Simulation summary

Ga2S3 analogue of monolayer α-In2Se3, at -4% biaxial strain, uniform polarization reversal at fixed lattice, starting with the fourfold metal below and sixfold above, s is the path length over all atoms by r2SCAN+rVV10 (remark: not checked against measurements) → electrostatic potential discontinuity Δφ(s = 2.17 Å), upper vacuum minus lower 0.00 V